Calculated properties

formula  space group  system  functional  remark  ΔH_f [eV per atom]  experimental value
W2MoSi6  C222  -  DFT-r2SCAN  -  -0.30  -
InGa4Sb5  R3m  -  PET-OMAD-S+D3(BJ) (machine-learned potential)  -  -0.04  -
Li6Cl4IBr  Cmmm  -  DFT-PBEsol  -  -1.73  -
PbSn3O4  Amm2  atomically thin sheet, 1 layer  DFT (LDA)  -  -1.25  -
Sc2AlInN4  P2/m  -  DFT-PBEsol  -  -1.25  -
ZnNi3TiSiO8  R3m  -  DFT-PBE  doubtful: it includes the strain energy of another functional's geometry  -1.68  -
low quartz (SiO2)  -  -  DFT (LDA)  doubtful: it includes the strain energy of another functional's geometry  -3.03  formation enthalpy -910.9 kJ/mol (low quartz (α-quartz), 298 K)
NaLiNb2O6  R3  -  DFT-PBE  doubtful: it includes the strain energy of another functional's geometry  -2.50  -
MgCO3  Pnma  -  revTPSS  doubtful: it includes the strain energy of another functional's geometry  -2.01  MgCO3 (magnesite, R-3c): formation enthalpy -1095.8 kJ/mol, or -2.2714 eV/atom (298.15 K)
Cd4Hg4TeS3Se4  R3m  -  DFT-PBEsol  -  -0.35  -
α-BeCl2  -  -  PET-OMAD-S+D3(BJ) (machine-learned potential)  -  -1.50  formation enthalpy -490.8 kJ/mol (orthorhombic, 298 K)
Cd2PbO4  Fd-3m  -  DFT-r2SCAN  doubtful: it includes the strain energy of another functional's geometry  -1.12  -
Sc2Sb2Se3STe2  -  atomically thin sheet  PET-MAD-S 1.6 (machine-learned potential)  -  -0.97  -
InGa2Al2Sb5  Cm  -  AM05  doubtful: it includes the strain energy of another functional's geometry  -0.10  -
Au2Ge2Te5  P-3m1  -  DFT-PBE  -  -0.04  -
MgPb4SnS6  P2/m  -  SevenNet-l3i5 (machine-learned potential)  -  -0.64  -
La3LuO6  P3m1  -  MACE-MPA-0 (machine-learned potential)  -  -3.59  -
normal spinel MgIn2O4  -  -  DFT-PBEsol  -  -2.05  -
In3Ga2Sb5  C2  -  SevenNet-0+D3(BJ) (machine-learned potential)  -  -0.05  -
HfTa2O6  I4/mmm  -  revPBE  doubtful: it includes the strain energy of another functional's geometry  -2.50  -
HfSi2O6  C2  -  MACE-MPA-0 (machine-learned potential)  -  -3.13  -
CuSeO4  Cmcm  -  DFT-PBEsol  -  -0.61  CuSeO4 (phase not stated): formation enthalpy -114.36 kcal/mol (298 K)
Hf3ZrMo2N6  R3  -  DFT-r2SCAN  -  -1.15  -
PtPdSi2  P21/m  -  DFT-PBEsol  -  -0.70  -